Relaxed structures from a DFT study of Mn at the Σ13 (31-40)[0001] symmetric tilt grain boundary in hcp Ru

They can include metastable forms and reference structures, such as a clean host or a free molecule. Learned potentials proposed many of the starting structures, and made any amorphous part.

A periodic cell (MnRu143, net moment 2.2 μB), relaxed in r2SCAN with the first 24 atoms held:
144
Lattice="8.5247 0 0 4.2623 9.7498 0 0 0 23.9904" pbc="T T T"
Ru 3.197 2.252 0.565
Ru 7.459 2.252 0.565
Ru 5.328 8.077 0.669
Ru 9.591 8.077 0.669
Ru 7.459 9.561 0.87
Ru 11.722 9.561 0.87
Ru 5.328 5.434 0.982
Ru 9.591 5.434 0.982
Ru 3.197 6.902 1.822
Ru 7.459 6.902 1.822
Ru 5.328 2.799 1.96
Ru 9.591 2.799 1.96
Ru 5.328 7.674 22.031
Ru 9.591 7.674 22.031
Ru 3.197 2.027 22.169
Ru 7.459 2.027 22.169
Ru 1.066 0.559 23.008
Ru 5.328 0.559 23.008
Ru 3.197 4.686 23.12
Ru 7.459 4.686 23.12
Ru 5.328 3.202 23.321
Ru 9.591 3.202 23.321
Ru 3.197 7.127 23.426
Ru 7.459 7.127 23.426
Ru 3.196 4.312 2.222
Ru 7.46 4.312 2.222
Ru 1.066 0.188 2.485
Ru 5.328 0.187 2.485
Ru 3.197 1.631 3.042
Ru 7.46 1.632 3.042
Ru 5.328 7.28 3.24
Ru 9.591 7.279 3.241
Ru 7.46 8.788 3.581
Ru 11.722 8.788 3.581
Ru 5.328 4.676 3.75
Ru 9.591 4.675 3.754
Ru 3.197 6.142 4.327
Ru 7.46 6.142 4.327
Ru 1.066 2.04 4.536
Ru 5.328 2.041 4.536
Ru 3.196 3.544 4.867
Ru 7.461 3.543 4.867
Ru 5.329 9.18 5.082
Ru 9.591 9.18 5.083
Ru 3.196 0.913 5.63
Ru 7.461 0.913 5.63
Ru 5.328 6.544 5.827
Ru 9.591 6.541 5.828
Ru 7.46 8.049 6.181
Ru 11.723 8.049 6.181
Ru 5.329 3.934 6.377
Ru 9.591 3.929 6.39
Ru 3.196 5.411 6.929
Ru 7.461 5.411 6.929
Ru 5.329 1.304 7.143
Ru 1.067 1.3 7.153
Ru 3.196 2.807 7.475
Ru 7.462 2.807 7.475
Ru 5.329 8.454 7.679
Ru 9.591 8.45 7.681
Ru 3.201 0.167 8.251
Ru 7.456 0.167 8.251
Ru 5.329 5.801 8.431
Ru 9.591 5.79 8.44
Ru 3.196 7.308 8.763
Ru 7.462 7.308 8.763
Ru 5.329 3.228 8.958
Ru 9.591 3.215 8.996
Ru 3.187 4.654 9.55
Ru 7.471 4.654 9.55
Ru 1.067 0.505 9.776
Ru 5.329 0.524 9.783
Ru 3.217 2.043 10.046
Ru 7.442 2.043 10.046
Ru 5.329 7.692 10.173
Ru 9.592 7.688 10.175
Ru 7.463 9.175 11.03
Ru 11.718 9.175 11.03
Ru 9.591 5.014 11.206
Ru 5.33 5.065 11.155
Ru 3.19 6.536 11.334
Ru 7.468 6.537 11.334
Mn 9.592 2.474 11.393
Ru 5.329 2.612 11.419
Ru 5.329 7.504 12.556
Ru 9.592 7.516 12.557
Ru 3.222 1.692 12.651
Ru 7.436 1.692 12.652
Ru 1.067 0.211 12.844
Ru 5.329 0.2 12.869
Ru 3.212 4.351 12.964
Ru 7.446 4.352 12.965
Ru 9.592 2.891 13.734
Ru 5.329 2.877 13.81
Ru 3.198 6.97 13.956
Ru 7.461 6.97 13.956
Ru 5.329 5.458 14.214
Ru 9.591 5.453 14.195
Ru 7.458 9.573 14.468
Ru 11.724 9.574 14.468
Ru 5.329 8.129 15.032
Ru 9.591 8.129 15.037
Ru 3.194 2.481 15.208
Ru 7.463 2.481 15.208
Ru 1.066 0.983 15.534
Ru 5.328 0.978 15.562
Ru 3.193 5.077 15.733
Ru 7.463 5.077 15.733
Ru 5.329 3.607 16.311
Ru 9.591 3.602 16.295
Ru 7.46 7.711 16.523
Ru 11.722 7.712 16.523
Ru 5.328 6.208 16.851
Ru 9.59 6.207 16.852
Ru 3.192 0.575 17.057
Ru 7.463 0.575 17.057
Ru 5.328 8.838 17.612
Ru 9.591 8.837 17.612
Ru 3.196 3.2 17.805
Ru 7.461 3.2 17.805
Ru 1.066 1.697 18.161
Ru 5.328 1.696 18.164
Ru 3.198 5.811 18.362
Ru 7.46 5.811 18.362
Ru 5.329 4.326 18.909
Ru 9.591 4.324 18.901
Ru 7.46 8.44 19.126
Ru 11.722 8.44 19.126
Ru 5.328 6.94 19.455
Ru 9.591 6.937 19.455
Ru 3.197 1.288 19.662
Ru 7.46 1.288 19.662
Ru 5.328 9.566 20.245
Ru 9.591 9.566 20.246
Ru 3.197 3.924 20.409
Ru 7.461 3.924 20.409
Ru 1.066 2.42 20.748
Ru 5.328 2.421 20.75
Ru 3.197 6.519 20.945
Ru 7.46 6.519 20.945
Ru 5.328 5.07 21.506
Ru 9.591 5.07 21.506
Ru 7.46 9.19 21.773
Ru 11.722 9.191 21.773

A periodic cell (MnRu143, net moment 1.5 μB), relaxed in r2SCAN with the first 24 atoms held:
144
Lattice="8.5247 0 0 4.2623 9.7498 0 0 0 23.9904" pbc="T T T"
Ru 3.197 2.252 0.565
Ru 7.459 2.252 0.565
Ru 5.328 8.077 0.669
Ru 9.591 8.077 0.669
Ru 7.459 9.561 0.87
Ru 11.722 9.561 0.87
Ru 5.328 5.434 0.982
Ru 9.591 5.434 0.982
Ru 3.197 6.902 1.822
Ru 7.459 6.902 1.822
Ru 5.328 2.799 1.96
Ru 9.591 2.799 1.96
Ru 5.328 7.674 22.031
Ru 9.591 7.674 22.031
Ru 3.197 2.027 22.169
Ru 7.459 2.027 22.169
Ru 1.066 0.559 23.008
Ru 5.328 0.559 23.008
Ru 3.197 4.686 23.12
Ru 7.459 4.686 23.12
Ru 5.328 3.202 23.321
Ru 9.591 3.202 23.321
Ru 3.197 7.127 23.426
Ru 7.459 7.127 23.426
Ru 3.197 4.313 2.217
Ru 7.459 4.313 2.217
Ru 1.066 0.191 2.483
Ru 5.328 0.191 2.486
Ru 3.197 1.638 3.044
Ru 7.46 1.638 3.044
Ru 5.329 7.288 3.238
Ru 9.591 7.288 3.237
Ru 7.46 8.793 3.58
Ru 11.723 8.793 3.58
Ru 5.329 4.683 3.745
Ru 9.591 4.684 3.744
Ru 3.197 6.153 4.323
Ru 7.46 6.153 4.323
Ru 1.066 2.053 4.536
Ru 5.329 2.051 4.533
Ru 3.197 3.554 4.865
Ru 7.461 3.554 4.865
Ru 5.33 9.192 5.081
Ru 9.592 9.188 5.084
Ru 3.198 0.922 5.625
Ru 7.46 0.922 5.625
Ru 5.329 6.558 5.824
Ru 9.591 6.56 5.825
Ru 7.461 8.063 6.182
Ru 11.723 8.063 6.182
Ru 5.33 3.949 6.379
Ru 9.592 3.957 6.386
Ru 3.199 5.432 6.919
Ru 7.46 5.432 6.919
Ru 1.067 1.308 7.138
Ru 5.33 1.308 7.141
Ru 3.2 2.815 7.465
Ru 7.46 2.815 7.465
Ru 5.33 8.468 7.682
Ru 9.592 8.465 7.689
Ru 3.2 0.18 8.266
Ru 7.459 0.18 8.267
Ru 5.33 5.815 8.418
Ru 9.593 5.804 8.417
Ru 3.203 7.326 8.776
Ru 7.457 7.326 8.776
Ru 5.33 3.225 8.957
Ru 9.592 3.223 8.956
Ru 3.201 4.678 9.507
Ru 7.46 4.679 9.507
Ru 1.068 0.568 9.796
Ru 5.33 0.555 9.792
Ru 3.199 2.074 10.041
Ru 7.462 2.075 10.041
Mn 9.592 7.762 10.149
Ru 5.33 7.717 10.175
Ru 7.451 9.191 11.028
Ru 11.733 9.191 11.027
Ru 5.331 5.059 11.133
Ru 9.593 5.095 11.093
Ru 3.225 6.54 11.313
Ru 7.435 6.539 11.313
Ru 5.33 2.62 11.436
Ru 9.593 2.646 11.437
Ru 9.593 7.493 12.508
Ru 5.33 7.505 12.561
Ru 3.198 1.679 12.664
Ru 7.463 1.679 12.664
Ru 5.33 0.185 12.849
Ru 1.068 0.202 12.857
Ru 3.199 4.314 12.971
Ru 7.46 4.314 12.971
Ru 5.329 2.846 13.818
Ru 9.592 2.849 13.821
Ru 3.199 6.952 13.939
Ru 7.461 6.952 13.939
Ru 5.33 5.439 14.205
Ru 9.592 5.445 14.19
Ru 7.462 9.556 14.464
Ru 11.722 9.556 14.464
Ru 5.33 8.109 15.032
Ru 9.592 8.104 15.012
Ru 3.198 2.459 15.231
Ru 7.461 2.459 15.231
Ru 1.067 0.952 15.568
Ru 5.329 0.95 15.565
Ru 3.196 5.066 15.729
Ru 7.463 5.066 15.729
Ru 5.329 3.597 16.314
Ru 9.592 3.596 16.314
Ru 7.462 7.696 16.518
Ru 11.722 7.696 16.518
Ru 9.591 6.196 16.849
Ru 5.329 6.195 16.85
Ru 3.198 0.557 17.066
Ru 7.459 0.557 17.066
Ru 5.329 8.824 17.613
Ru 9.591 8.822 17.607
Ru 3.198 3.191 17.811
Ru 7.46 3.191 17.811
Ru 1.067 1.685 18.169
Ru 5.329 1.683 18.168
Ru 3.198 5.801 18.363
Ru 7.461 5.801 18.363
Ru 5.33 4.317 18.912
Ru 9.592 4.317 18.911
Ru 7.461 8.43 19.124
Ru 11.722 8.43 19.124
Ru 5.329 6.929 19.455
Ru 9.591 6.928 19.454
Ru 3.198 1.279 19.666
Ru 7.46 1.279 19.666
Ru 5.329 9.559 20.244
Ru 9.591 9.56 20.244
Ru 3.198 3.92 20.413
Ru 7.461 3.92 20.413
Ru 1.066 2.414 20.753
Ru 5.329 2.414 20.752
Ru 3.197 6.515 20.947
Ru 7.46 6.515 20.947
Ru 5.329 5.068 21.508
Ru 9.591 5.068 21.508
Ru 7.46 9.188 21.773
Ru 11.722 9.188 21.773

A periodic cell (MnRu143, net moment 1.8 μB), relaxed in r2SCAN with the first 24 atoms held:
144
Lattice="8.5247 0 0 4.2623 9.7498 0 0 0 23.9904" pbc="T T T"
Ru 3.197 2.252 0.565
Ru 7.459 2.252 0.565
Ru 5.328 8.077 0.669
Ru 9.591 8.077 0.669
Ru 7.459 9.561 0.87
Ru 11.722 9.561 0.87
Ru 5.328 5.434 0.982
Ru 9.591 5.434 0.982
Ru 3.197 6.902 1.822
Ru 7.459 6.902 1.822
Ru 5.328 2.799 1.96
Ru 9.591 2.799 1.96
Ru 5.328 7.674 22.031
Ru 9.591 7.674 22.031
Ru 3.197 2.027 22.169
Ru 7.459 2.027 22.169
Ru 1.066 0.559 23.008
Ru 5.328 0.559 23.008
Ru 3.197 4.686 23.12
Ru 7.459 4.686 23.12
Ru 5.328 3.202 23.321
Ru 9.591 3.202 23.321
Ru 3.197 7.127 23.426
Ru 7.459 7.127 23.426
Ru 3.197 4.312 2.215
Ru 7.459 4.312 2.215
Ru 1.066 0.192 2.482
Ru 5.329 0.192 2.481
Ru 3.198 1.64 3.043
Ru 7.46 1.637 3.042
Ru 5.328 7.288 3.236
Ru 9.591 7.288 3.236
Ru 7.46 8.795 3.576
Ru 11.722 8.794 3.584
Ru 5.329 4.685 3.744
Ru 9.591 4.685 3.744
Ru 3.198 6.154 4.324
Ru 7.46 6.154 4.323
Ru 1.066 2.052 4.533
Ru 5.329 2.052 4.533
Ru 3.198 3.56 4.869
Ru 7.46 3.557 4.861
Ru 5.33 9.192 5.076
Ru 9.591 9.192 5.075
Ru 3.197 0.923 5.624
Ru 7.46 0.92 5.627
Ru 5.326 6.558 5.823
Ru 9.593 6.558 5.823
Ru 7.461 8.062 6.17
Ru 11.723 8.061 6.178
Ru 5.332 3.945 6.375
Ru 9.59 3.945 6.375
Ru 3.198 5.427 6.915
Ru 7.46 5.427 6.915
Ru 1.067 1.317 7.135
Ru 5.33 1.318 7.135
Ru 3.198 2.818 7.467
Ru 7.461 2.812 7.468
Ru 5.34 8.466 7.675
Ru 9.581 8.467 7.675
Ru 3.198 0.195 8.252
Ru 7.461 0.193 8.265
Ru 5.336 5.833 8.419
Ru 9.586 5.832 8.419
Ru 7.462 7.335 8.755
Mn 11.724 7.335 8.755
Ru 5.328 3.237 8.956
Ru 9.592 3.237 8.956
Ru 3.199 4.683 9.528
Ru 7.461 4.682 9.516
Ru 1.071 0.564 9.782
Ru 5.327 0.564 9.782
Ru 3.199 2.08 10.036
Ru 7.462 2.079 10.044
Ru 5.335 7.724 10.165
Ru 9.589 7.725 10.164
Ru 7.462 9.198 11.01
Ru 11.723 9.193 11.009
Ru 5.339 5.075 11.128
Ru 9.584 5.075 11.128
Ru 3.198 6.556 11.309
Ru 7.461 6.557 11.32
Ru 5.327 2.627 11.432
Ru 9.597 2.626 11.431
Ru 5.317 7.5 12.554
Ru 9.606 7.5 12.554
Ru 3.199 1.673 12.665
Ru 7.461 1.67 12.661
Ru 1.07 0.189 12.863
Ru 5.329 0.189 12.864
Ru 3.198 4.309 12.962
Ru 7.46 4.316 12.97
Ru 5.331 2.844 13.818
Ru 9.591 2.844 13.817
Ru 7.461 6.95 13.947
Ru 3.199 6.946 13.952
Ru 5.33 5.434 14.203
Ru 9.592 5.434 14.203
Ru 7.461 9.554 14.474
Ru 11.723 9.553 14.475
Ru 5.331 8.108 15.033
Ru 9.591 8.108 15.033
Ru 3.198 2.458 15.231
Ru 7.461 2.457 15.23
Ru 1.067 0.951 15.57
Ru 5.329 0.951 15.57
Ru 3.198 5.061 15.735
Ru 7.46 5.064 15.734
Ru 5.329 3.594 16.315
Ru 9.592 3.594 16.315
Ru 7.461 7.694 16.524
Ru 11.723 7.694 16.521
Ru 5.329 6.192 16.853
Ru 9.591 6.192 16.853
Ru 3.197 0.556 17.07
Ru 7.46 0.556 17.07
Ru 5.329 8.822 17.615
Ru 9.592 8.822 17.615
Ru 3.198 3.189 17.813
Ru 7.46 3.19 17.812
Ru 1.066 1.683 18.171
Ru 5.329 1.683 18.171
Ru 3.198 5.799 18.366
Ru 7.46 5.799 18.366
Ru 5.33 4.316 18.913
Ru 9.592 4.316 18.913
Ru 7.46 8.43 19.128
Ru 11.723 8.429 19.129
Ru 5.329 6.927 19.457
Ru 9.591 6.927 19.457
Ru 3.198 1.279 19.668
Ru 7.46 1.279 19.668
Ru 5.329 9.559 20.246
Ru 9.591 9.559 20.246
Ru 3.198 3.92 20.413
Ru 7.46 3.92 20.414
Ru 1.066 2.414 20.754
Ru 5.329 2.414 20.753
Ru 3.197 6.513 20.949
Ru 7.46 6.513 20.949
Ru 5.329 5.068 21.509
Ru 9.591 5.068 21.509
Ru 7.46 9.188 21.774
Ru 11.722 9.189 21.773

A periodic cell (MnRu143, net moment 1.6 μB), relaxed in r2SCAN with the first 24 atoms held:
144
Lattice="8.5247 0 0 4.2623 9.7498 0 0 0 23.9904" pbc="T T T"
Ru 3.197 2.252 0.565
Ru 7.459 2.252 0.565
Ru 5.328 8.077 0.669
Ru 9.591 8.077 0.669
Ru 7.459 9.561 0.87
Ru 11.722 9.561 0.87
Ru 5.328 5.434 0.982
Ru 9.591 5.434 0.982
Ru 3.197 6.902 1.822
Ru 7.459 6.902 1.822
Ru 5.328 2.799 1.96
Ru 9.591 2.799 1.96
Ru 5.328 7.674 22.031
Ru 9.591 7.674 22.031
Ru 3.197 2.027 22.169
Ru 7.459 2.027 22.169
Ru 1.066 0.559 23.008
Ru 5.328 0.559 23.008
Ru 3.197 4.686 23.12
Ru 7.459 4.686 23.12
Ru 5.328 3.202 23.321
Ru 9.591 3.202 23.321
Ru 3.197 7.127 23.426
Ru 7.459 7.127 23.426
Ru 3.197 4.313 2.219
Ru 7.46 4.313 2.217
Ru 1.065 0.191 2.483
Ru 5.329 0.191 2.483
Ru 3.197 1.638 3.042
Ru 7.46 1.637 3.043
Ru 5.329 7.288 3.237
Ru 9.591 7.287 3.237
Ru 7.46 8.794 3.577
Ru 11.722 8.793 3.582
Ru 5.329 4.683 3.745
Ru 9.591 4.683 3.745
Ru 3.198 6.153 4.322
Ru 7.46 6.152 4.323
Ru 1.067 2.052 4.533
Ru 5.328 2.052 4.533
Ru 3.198 3.553 4.862
Ru 7.46 3.554 4.862
Ru 5.328 9.19 5.08
Ru 9.592 9.19 5.08
Ru 3.197 0.924 5.624
Ru 7.46 0.924 5.621
Ru 5.328 6.557 5.821
Ru 9.591 6.557 5.821
Ru 7.46 8.062 6.175
Ru 11.723 8.062 6.188
Ru 5.329 3.947 6.376
Ru 9.592 3.947 6.376
Ru 3.198 5.436 6.926
Ru 7.46 5.429 6.922
Ru 1.064 1.313 7.137
Ru 5.331 1.313 7.137
Ru 3.198 2.823 7.475
Ru 7.46 2.821 7.467
Ru 5.328 8.466 7.674
Ru 9.592 8.466 7.674
Ru 3.198 0.185 8.252
Ru 7.46 0.176 8.265
Ru 5.328 5.826 8.429
Ru 9.593 5.825 8.429
Ru 7.461 7.333 8.752
Ru 11.723 7.329 8.784
Ru 5.333 3.23 8.957
Ru 9.588 3.23 8.957
Ru 3.199 4.672 9.493
Ru 7.461 4.672 9.512
Ru 1.068 0.553 9.782
Ru 5.329 0.554 9.782
Ru 3.198 2.064 10.035
Ru 7.461 2.059 10.039
Ru 5.358 7.719 10.176
Ru 9.564 7.72 10.176
Ru 7.46 9.2 11.026
Ru 11.723 9.232 11.029
Ru 5.327 5.056 11.121
Ru 9.596 5.055 11.12
Mn 3.198 6.49 11.345
Ru 7.46 6.543 11.326
Ru 5.317 2.618 11.433
Ru 9.604 2.618 11.433
Ru 5.338 7.492 12.551
Ru 9.584 7.491 12.551
Ru 3.198 1.664 12.666
Ru 7.461 1.685 12.664
Ru 1.061 0.191 12.859
Ru 5.336 0.191 12.858
Ru 3.198 4.29 13.005
Ru 7.46 4.315 12.982
Ru 5.333 2.837 13.82
Ru 9.588 2.837 13.82
Ru 3.199 6.953 13.928
Ru 7.461 6.961 13.949
Ru 5.327 5.435 14.198
Ru 9.593 5.435 14.198
Ru 7.46 9.556 14.477
Ru 11.723 9.56 14.469
Ru 5.326 8.109 15.031
Ru 9.595 8.109 15.031
Ru 3.198 2.457 15.23
Ru 7.46 2.457 15.233
Ru 5.329 0.95 15.572
Ru 1.065 0.95 15.573
Ru 3.198 5.068 15.727
Ru 7.46 5.068 15.731
Ru 5.329 3.597 16.313
Ru 9.59 3.597 16.314
Ru 7.46 7.693 16.523
Ru 11.723 7.694 16.515
Ru 5.327 6.193 16.852
Ru 9.592 6.193 16.852
Ru 3.197 0.555 17.071
Ru 7.459 0.556 17.072
Ru 5.329 8.821 17.614
Ru 9.591 8.822 17.614
Ru 3.198 3.19 17.811
Ru 7.46 3.19 17.813
Ru 1.066 1.684 18.17
Ru 5.328 1.683 18.17
Ru 3.198 5.801 18.366
Ru 7.46 5.799 18.365
Ru 5.329 4.316 18.913
Ru 9.592 4.316 18.913
Ru 7.46 8.43 19.128
Ru 11.723 8.429 19.125
Ru 5.329 6.928 19.456
Ru 9.591 6.928 19.456
Ru 3.197 1.28 19.667
Ru 7.46 1.28 19.667
Ru 5.329 9.559 20.245
Ru 9.591 9.559 20.245
Ru 3.198 3.92 20.413
Ru 7.46 3.92 20.413
Ru 1.066 2.414 20.753
Ru 5.329 2.415 20.753
Ru 3.197 6.514 20.948
Ru 7.459 6.514 20.948
Ru 5.328 5.068 21.508
Ru 9.591 5.068 21.508
Ru 7.46 9.189 21.774
Ru 11.722 9.188 21.775

A periodic cell (MnRu143, net moment 1.3 μB), relaxed in r2SCAN with the first 24 atoms held:
144
Lattice="8.5247 0 0 4.2623 9.7498 0 0 0 23.9904" pbc="T T T"
Ru 3.197 2.252 0.565
Ru 7.459 2.252 0.565
Ru 5.328 8.077 0.669
Ru 9.591 8.077 0.669
Ru 7.459 9.561 0.87
Ru 11.722 9.561 0.87
Ru 5.328 5.434 0.982
Ru 9.591 5.434 0.982
Ru 3.197 6.902 1.822
Ru 7.459 6.902 1.822
Ru 5.328 2.799 1.96
Ru 9.591 2.799 1.96
Ru 5.328 7.674 22.031
Ru 9.591 7.674 22.031
Ru 3.197 2.027 22.169
Ru 7.459 2.027 22.169
Ru 1.066 0.559 23.008
Ru 5.328 0.559 23.008
Ru 3.197 4.686 23.12
Ru 7.459 4.686 23.12
Ru 5.328 3.202 23.321
Ru 9.591 3.202 23.321
Ru 3.197 7.127 23.426
Ru 7.459 7.127 23.426
Ru 3.197 4.312 2.217
Ru 7.46 4.312 2.217
Ru 1.066 0.191 2.481
Ru 5.329 0.19 2.483
Ru 3.197 1.635 3.041
Ru 7.461 1.635 3.041
Ru 5.328 7.286 3.238
Ru 9.591 7.285 3.235
Ru 7.459 8.792 3.579
Ru 11.723 8.792 3.579
Ru 5.329 4.683 3.745
Ru 9.591 4.681 3.748
Ru 7.46 6.15 4.322
Ru 3.198 6.15 4.322
Ru 1.066 2.049 4.535
Ru 5.329 2.047 4.533
Ru 3.198 3.551 4.862
Ru 7.46 3.551 4.862
Ru 5.33 9.195 5.085
Ru 9.592 9.188 5.079
Ru 3.199 0.92 5.619
Ru 7.459 0.92 5.62
Ru 5.329 6.548 5.822
Ru 9.591 6.548 5.822
Ru 7.461 8.056 6.178
Ru 11.723 8.056 6.178
Ru 5.33 3.946 6.374
Ru 9.592 3.944 6.379
Ru 3.196 5.421 6.925
Ru 7.462 5.421 6.925
Ru 1.068 1.295 7.134
Ru 5.329 1.302 7.134
Ru 3.206 2.813 7.472
Ru 7.453 2.812 7.471
Ru 5.33 8.458 7.679
Ru 9.592 8.456 7.678
Ru 3.199 0.18 8.251
Ru 7.46 0.181 8.25
Ru 5.33 5.822 8.421
Ru 9.592 5.817 8.419
Ru 7.463 7.325 8.762
Ru 11.722 7.326 8.763
Mn 9.592 3.25 8.925
Ru 5.33 3.224 8.951
Ru 3.204 4.668 9.517
Ru 7.456 4.668 9.518
Ru 5.33 0.548 9.779
Ru 1.067 0.562 9.771
Ru 3.211 2.064 10.023
Ru 7.45 2.064 10.023
Ru 5.331 7.721 10.173
Ru 9.593 7.711 10.175
Ru 7.459 9.188 11.022
Ru 11.725 9.188 11.023
Ru 5.33 5.071 11.151
Ru 9.593 5.082 11.152
Ru 3.201 6.545 11.327
Ru 7.457 6.545 11.327
Ru 5.331 2.625 11.428
Ru 9.593 2.661 11.394
Ru 5.33 7.504 12.561
Ru 9.591 7.502 12.561
Ru 3.192 1.683 12.653
Ru 7.467 1.683 12.653
Ru 1.067 0.202 12.853
Ru 5.33 0.202 12.855
Ru 3.2 4.326 12.982
Ru 7.457 4.326 12.981
Ru 5.329 2.848 13.813
Ru 9.592 2.846 13.803
Ru 3.199 6.954 13.954
Ru 7.461 6.954 13.954
Ru 5.329 5.441 14.211
Ru 9.591 5.44 14.21
Ru 7.46 9.562 14.466
Ru 11.723 9.562 14.466
Ru 5.33 8.114 15.036
Ru 9.592 8.115 15.035
Ru 3.197 2.462 15.225
Ru 7.461 2.462 15.225
Ru 1.066 0.958 15.566
Ru 5.329 0.958 15.567
Ru 3.197 5.067 15.736
Ru 7.46 5.067 15.736
Ru 5.329 3.597 16.314
Ru 9.591 3.595 16.306
Ru 7.46 7.699 16.525
Ru 11.722 7.699 16.525
Ru 5.329 6.197 16.855
Ru 9.591 6.196 16.855
Ru 3.197 0.56 17.068
Ru 7.459 0.56 17.068
Ru 5.329 8.826 17.615
Ru 9.591 8.826 17.616
Ru 3.197 3.192 17.809
Ru 7.461 3.192 17.809
Ru 1.066 1.686 18.168
Ru 5.329 1.686 18.169
Ru 3.198 5.802 18.367
Ru 7.46 5.802 18.366
Ru 5.329 4.318 18.912
Ru 9.592 4.319 18.912
Ru 7.46 8.432 19.128
Ru 11.723 8.432 19.128
Ru 5.329 6.93 19.458
Ru 9.591 6.93 19.458
Ru 3.197 1.281 19.666
Ru 7.46 1.281 19.666
Ru 5.329 9.561 20.246
Ru 9.591 9.561 20.246
Ru 3.198 3.921 20.413
Ru 7.46 3.921 20.413
Ru 1.066 2.415 20.752
Ru 5.329 2.415 20.753
Ru 3.197 6.515 20.949
Ru 7.46 6.515 20.948
Ru 5.329 5.069 21.507
Ru 9.591 5.068 21.508
Ru 7.46 9.189 21.774
Ru 11.722 9.189 21.774

A periodic cell (MnRu143, net moment 1.6 μB), relaxed in r2SCAN with the first 24 atoms held:
144
Lattice="8.5247 0 0 4.2623 9.7498 0 0 0 23.9904" pbc="T T T"
Ru 3.197 2.252 0.565
Ru 7.459 2.252 0.565
Ru 5.328 8.077 0.669
Ru 9.591 8.077 0.669
Ru 7.459 9.561 0.87
Ru 11.722 9.561 0.87
Ru 5.328 5.434 0.982
Ru 9.591 5.434 0.982
Ru 3.197 6.902 1.822
Ru 7.459 6.902 1.822
Ru 5.328 2.799 1.96
Ru 9.591 2.799 1.96
Ru 5.328 7.674 22.031
Ru 9.591 7.674 22.031
Ru 3.197 2.027 22.169
Ru 7.459 2.027 22.169
Ru 1.066 0.559 23.008
Ru 5.328 0.559 23.008
Ru 3.197 4.686 23.12
Ru 7.459 4.686 23.12
Ru 5.328 3.202 23.321
Ru 9.591 3.202 23.321
Ru 3.197 7.127 23.426
Ru 7.459 7.127 23.426
Ru 3.197 4.312 2.221
Ru 7.46 4.313 2.217
Ru 1.066 0.191 2.482
Ru 5.328 0.191 2.482
Ru 3.198 1.637 3.041
Ru 7.46 1.636 3.041
Ru 5.329 7.287 3.237
Ru 9.591 7.287 3.237
Ru 7.46 8.792 3.578
Ru 11.722 8.793 3.578
Ru 5.329 4.683 3.746
Ru 9.592 4.683 3.746
Ru 3.198 6.152 4.322
Ru 7.46 6.154 4.324
Ru 1.066 2.05 4.532
Ru 5.329 2.05 4.532
Ru 3.198 3.553 4.87
Ru 7.46 3.554 4.863
Ru 5.329 9.191 5.079
Ru 9.592 9.191 5.079
Ru 3.198 0.926 5.627
Ru 7.46 0.923 5.625
Ru 5.328 6.554 5.821
Ru 9.592 6.554 5.821
Ru 7.461 8.067 6.185
Ru 11.723 8.064 6.178
Ru 5.33 3.945 6.374
Ru 9.592 3.945 6.374
Ru 3.198 5.423 6.926
Ru 7.46 5.426 6.919
Ru 1.07 1.314 7.14
Ru 5.326 1.314 7.14
Ru 3.198 2.816 7.472
Ru 7.461 2.817 7.461
Ru 5.326 8.46 7.676
Ru 9.596 8.46 7.676
Ru 3.198 0.178 8.231
Ru 7.461 0.178 8.247
Ru 5.331 5.822 8.42
Ru 9.591 5.823 8.419
Ru 7.461 7.33 8.761
Ru 11.723 7.321 8.763
Ru 5.343 3.23 8.964
Ru 9.578 3.23 8.963
Ru 3.199 4.688 9.527
Ru 7.462 4.681 9.522
Ru 1.066 0.56 9.774
Ru 5.332 0.56 9.774
Mn 3.2 2.043 10.042
Ru 7.462 2.066 10.032
Ru 5.336 7.716 10.173
Ru 9.587 7.716 10.173
Ru 7.46 9.179 11.021
Ru 11.724 9.187 11.023
Ru 5.338 5.07 11.137
Ru 9.585 5.07 11.138
Ru 3.198 6.547 11.33
Ru 7.461 6.552 11.33
Ru 5.329 2.607 11.423
Ru 9.596 2.607 11.422
Ru 5.325 7.499 12.56
Ru 9.597 7.499 12.56
Ru 3.199 1.676 12.651
Ru 7.461 1.687 12.658
Ru 1.067 0.2 12.855
Ru 5.331 0.2 12.855
Ru 3.197 4.316 12.96
Ru 7.46 4.327 12.978
Ru 5.324 2.846 13.812
Ru 9.597 2.846 13.811
Ru 3.199 6.951 13.955
Ru 7.461 6.953 13.955
Ru 5.328 5.438 14.208
Ru 9.593 5.438 14.208
Ru 7.461 9.558 14.466
Ru 11.723 9.562 14.467
Ru 5.329 8.112 15.034
Ru 9.592 8.112 15.034
Ru 3.198 2.462 15.229
Ru 7.46 2.462 15.228
Ru 1.067 0.956 15.567
Ru 5.328 0.956 15.567
Ru 3.198 5.065 15.739
Ru 7.46 5.066 15.737
Ru 5.329 3.596 16.314
Ru 9.591 3.596 16.314
Ru 7.46 7.698 16.525
Ru 11.723 7.698 16.525
Ru 5.329 6.196 16.854
Ru 9.591 6.196 16.854
Ru 3.197 0.559 17.068
Ru 7.46 0.559 17.067
Ru 5.329 8.825 17.616
Ru 9.591 8.825 17.616
Ru 3.198 3.19 17.81
Ru 7.46 3.191 17.811
Ru 1.066 1.685 18.169
Ru 5.329 1.685 18.169
Ru 3.198 5.801 18.366
Ru 7.46 5.801 18.366
Ru 5.329 4.317 18.912
Ru 9.592 4.317 18.912
Ru 7.46 8.431 19.128
Ru 11.723 8.431 19.129
Ru 5.329 6.929 19.458
Ru 9.591 6.929 19.458
Ru 3.198 1.28 19.667
Ru 7.46 1.28 19.667
Ru 5.329 9.56 20.246
Ru 9.591 9.56 20.246
Ru 3.198 3.921 20.414
Ru 7.46 3.921 20.413
Ru 1.066 2.415 20.753
Ru 5.328 2.415 20.753
Ru 3.197 6.514 20.949
Ru 7.46 6.514 20.949
Ru 5.329 5.068 21.509
Ru 9.591 5.068 21.509
Ru 7.46 9.189 21.774
Ru 11.722 9.189 21.775
